Calculated properties

[r2SCAN] Zr at the coincidence boundary between Ru (0001) and 3C-SiC (111) terminated by Si, 0.76 nm² of interface per solute atom, surface cell ratio 4:3, relative rotation 30°, residual SiC strain 1.4% / 1.4% (remark: not checked against measurements; an idealized interface, with no sites tried inside the SiC; a lower, rearranged form on a fracture surface isn't counted): surface segregation energy, substitutional solute in bulk Ru to the Ru fracture surface, negative if bound = -1.38 eV
[r2SCAN] V at the Ru(0001)/β-Si₃N₄(0001) coincidence interface, 1.58 nm² of interface per solute atom, surface cell ratio 25:3, relative rotation 30°, residual Si₃N₄ strain 2.6% / 2.6% (remark: not checked against measurements; an idealized interface, with no sites tried inside the Si3N4; the fracture surfaces are metastable; includes a transfer of charge that parted faces wouldn't have): ΔE_seg^s, bulk Ru substitutional site → Si₃N₄ fracture surface (negative if segregation is favored) = -0.35 eV
[r2SCAN] Mg at the (20-21)[1-210] symmetric tilt grain boundary in hcp Ru, one solute atom per 0.72 nm² (remark: not checked against measurements; the host has moments that may be an artifact): E(solute at its most stable site on either fracture surface) − E(solute on a substitutional site in bulk Ru) = -2.00 eV
[r2SCAN+rVV10] Mn at the coincidence interface between Ru(0001) and bilayer graphene, one solute atom per 0.82 nm², matched at 13:16 surface cells, rotated by 13.9°, graphene strained by -1% and -1% (remark: not checked against measurements; an idealized interface, with no sites tried inside the graphene): free-surface segregation energy from a substitutional site in bulk Ru (negative if bound) (solute on the graphene fracture surface) = 3.06 eV